optB86b-vdW gives a sheet of InGaSSe (+2% uniaxial strain along a shortest lattice vector) (remark: doubtful) an IP of 6.1 eV.